Crystal	Space group	System	Theory	Remark	Result
AlB2-type manganese diboride	P6/mmm	Mg<sub>Mn</sub> defect, 1-in-8 replacement	PBEsol+DMFT	-	maximum long-time d-shell magnetic moment in the paramagnetic phase 2.265 μB; largest instantaneous d-shell moment m<sub>inst</sub> 2.818 μB
NdTiGe	P4/nmm	(001) facet, 7.8 Å thick film	PBEsol+DMFT	-	maximum long-time d-shell magnetic moment in the paramagnetic phase 0.435 μB; largest instantaneous d-shell moment m<sub>inst</sub> 1.657 μB; quasiparticle mass enhancement 1/Z 1.470
CoPtB<sub>2</sub>	C2/m	-	PBEsol+DMFT	-	maximum long-time d-shell magnetic moment in the paramagnetic phase 0.132 μB; largest instantaneous d-shell moment m<sub>inst</sub> 1.423 μB; quasiparticle mass enhancement 1/Z 1.266
V<sub>2</sub>Ir<sub>3</sub>Pt<sub>3</sub>	P-6m2	-	PBEsol+DMFT	-	maximum long-time d-shell magnetic moment in the paramagnetic phase 0.320 μB; largest instantaneous d-shell moment m<sub>inst</sub> 1.878 μB
Ni<sub>8</sub>Te	I4/mmm	(001) facet, 7.2 Å thick film	PBEsol+DMFT	-	maximum long-time d-shell magnetic moment in the paramagnetic phase 0.509 μB; largest instantaneous d-shell moment m<sub>inst</sub> 1.026 μB; quasiparticle mass enhancement 1/Z 2.713
Co<sub>3</sub>NiCu<sub>4</sub>	P3m1	Mn<sub>Co</sub> defect (site 1 of 3), doped with 16.7% manganese	PBEsol+DMFT	-	maximum long-time d-shell magnetic moment in the paramagnetic phase 2.959 μB; largest instantaneous d-shell moment m<sub>inst</sub> 3.272 μB
3R-niobium diselenide	-	Ta<sub>Nb</sub> defect, doped with 25% tantalum	PBEsol+DMFT	-	maximum long-time d-shell magnetic moment in the paramagnetic phase 0.250 μB; largest instantaneous d-shell moment m<sub>inst</sub> 1.706 μB
Mg<sub>2</sub>MnNi<sub>3</sub>	P6<sub>3</sub>/mmc	(10-10) facet, 4.2 Å thick film	PBEsol+DMFT	-	maximum long-time d-shell magnetic moment in the paramagnetic phase 3.338 μB; largest instantaneous d-shell moment m<sub>inst</sub> 3.502 μB
FeC6N6H8O2	C2/m	-	PBEsol+DMFT	-	maximum long-time d-shell magnetic moment in the paramagnetic phase 3.799 μB; largest instantaneous d-shell moment m<sub>inst</sub> 3.833 μB
Ni<sub>6</sub>InSb	P4/mmm	Mn<sub>Ni</sub> defect (next to 4 In and 8 Ni), 1-in-24 replacement	PBEsol+DMFT	-	maximum long-time d-shell magnetic moment in the paramagnetic phase 3.521 μB; largest instantaneous d-shell moment m<sub>inst</sub> 3.673 μB
CoPt2Al	P4/mmm	Cd substituting for Al, 1 in 8	PBEsol+DMFT	-	maximum long-time d-shell magnetic moment in the paramagnetic phase 1.835 μB; largest instantaneous d-shell moment m<sub>inst</sub> 1.966 μB
Sc<sub>2</sub>FeS<sub>4</sub>	I4<sub>1</sub>/amd	Li<sub>i</sub><sup>0</sup> defect, supercell of 28 atoms	PBEsol+DMFT	-	maximum long-time d-shell magnetic moment in the paramagnetic phase 3.372 μB; largest instantaneous d-shell moment m<sub>inst</sub> 3.446 μB
nickel diantimonide	Pa-3	Va<sub>Sb</sub><sup>0</sup> defect, supercell of 24 atoms	PBEsol+DMFT	-	maximum long-time d-shell magnetic moment in the paramagnetic phase 0.045 μB; largest instantaneous d-shell moment m<sub>inst</sub> 0.986 μB
MoAlB<sub>4</sub>	Immm	C<sub>B</sub> defect, 1-in-16 replacement	PBEsol+DMFT	-	maximum long-time d-shell magnetic moment in the paramagnetic phase 0.128 μB; largest instantaneous d-shell moment m<sub>inst</sub> 1.691 μB
V<sub>3</sub>MnGa<sub>2</sub>C<sub>2</sub>	P3m1	Ti<sub>Mn</sub> defect, 1-in-4 replacement	PBEsol+DMFT	-	maximum long-time d-shell magnetic moment in the paramagnetic phase 1.461 μB; largest instantaneous d-shell moment m<sub>inst</sub> 2.394 μB
Zr<sub>2</sub>Co<sub>2</sub>Sn	-	(100)-oriented slab, about 11 Å thick, orientation given in the ordered crystal's axes, with iron in place of the outermost cobalt	PBEsol+DMFT	-	maximum long-time d-shell magnetic moment in the paramagnetic phase 1.163 μB; largest instantaneous d-shell moment m<sub>inst</sub> 2.044 μB; quasiparticle mass enhancement 1/Z 1.752
La<sub>2</sub>NiO<sub>4</sub>	Cmce	Sc<sub>La</sub> defect, doped with 25% scandium	PBEsol+DMFT	-	maximum long-time d-shell magnetic moment in the paramagnetic phase 1.845 μB; largest instantaneous d-shell moment m<sub>inst</sub> 1.895 μB
chromium dinitride	P6<sub>3</sub>/mmc	Va<sub>N</sub><sup>0</sup> defect, supercell of 54 atoms	PBEsol+DMFT	-	maximum long-time d-shell magnetic moment in the paramagnetic phase 0.327 μB; largest instantaneous d-shell moment m<sub>inst</sub> 1.892 μB
MnFe<sub>2</sub>Al	F-43m	-	PBEsol+DMFT	-	maximum long-time d-shell magnetic moment in the paramagnetic phase 2.283 μB; largest instantaneous d-shell moment m<sub>inst</sub> 2.875 μB
RuIrO4	I41md	(110) surface, 6.7 Å film	PBEsol+DMFT	-	maximum long-time d-shell magnetic moment in the paramagnetic phase 0.608 μB; largest instantaneous d-shell moment m<sub>inst</sub> 1.673 μB; quasiparticle mass enhancement 1/Z 1.266
CsCr<sub>5</sub>Se<sub>8</sub>	C2/m	-	PBEsol+DMFT	-	maximum long-time d-shell magnetic moment in the paramagnetic phase 3.212 μB; largest instantaneous d-shell moment m<sub>inst</sub> 3.422 μB
Mn2FePdNi8	Amm2	-	PBEsol+DMFT	-	maximum long-time d-shell magnetic moment in the paramagnetic phase 3.637 μB; largest instantaneous d-shell moment m<sub>inst</sub> 3.777 μB
VIr<sub>3</sub>	Pm-3m	As<sub>Ir</sub> defect, doped with 4.17% arsenic	PBEsol+DMFT	-	maximum long-time d-shell magnetic moment in the paramagnetic phase 0.329 μB; largest instantaneous d-shell moment m<sub>inst</sub> 1.850 μB
CuMnSnSe4	Imma	-	PBEsol+DMFT	-	maximum long-time d-shell magnetic moment in the paramagnetic phase 4.026 μB; largest instantaneous d-shell moment m<sub>inst</sub> 4.136 μB
Fe<sub>3</sub>PtPdNi<sub>3</sub>	P4mm	Ag<sub>Pd</sub> defect, 1-in-4 replacement	PBEsol+DMFT	-	maximum long-time d-shell magnetic moment in the paramagnetic phase 2.628 μB; largest instantaneous d-shell moment m<sub>inst</sub> 2.817 μB
FePt<sub>3</sub>Ni<sub>3</sub>	R3m	(11-20) facet, 5.3 Å thick film	PBEsol+DMFT	-	maximum long-time d-shell magnetic moment in the paramagnetic phase 2.891 μB; largest instantaneous d-shell moment m<sub>inst</sub> 3.014 μB
VCuZn<sub>6</sub>	P4/mmm	-	PBEsol+DMFT	-	maximum long-time d-shell magnetic moment in the paramagnetic phase 1.455 μB; largest instantaneous d-shell moment m<sub>inst</sub> 2.441 μB
LaNi2O4	I41/a	-	PBEsol+DMFT	-	maximum long-time d-shell magnetic moment in the paramagnetic phase 1.345 μB; largest instantaneous d-shell moment m<sub>inst</sub> 1.600 μB
Nb<sub>2</sub>TiGe<sub>2</sub>	P4/mbm	-	PBEsol+DMFT	-	maximum long-time d-shell magnetic moment in the paramagnetic phase 0.068 μB; largest instantaneous d-shell moment m<sub>inst</sub> 1.730 μB; quasiparticle mass enhancement 1/Z 1.134
Sc<sub>4</sub>CoZnGa<sub>2</sub>	R-3m	-	PBEsol+DMFT	-	maximum long-time d-shell magnetic moment in the paramagnetic phase 0.791 μB; largest instantaneous d-shell moment m<sub>inst</sub> 1.605 μB
Ni<sub>3</sub>In<sub>2</sub>Se<sub>2</sub>	R-3m	-	PBEsol+DMFT	-	maximum long-time d-shell magnetic moment in the paramagnetic phase 0.079 μB; largest instantaneous d-shell moment m<sub>inst</sub> 0.982 μB
VSn4S5Se5	P3m1	neutral Li interstitial, 45-atom cell	PBEsol+DMFT	doubtful: the cells may differ in a second way, such as a distortion that only some of them made, so their differences needn't come from the stated change	maximum long-time d-shell magnetic moment in the paramagnetic phase 1.734 μB; largest instantaneous d-shell moment m<sub>inst</sub> 2.269 μB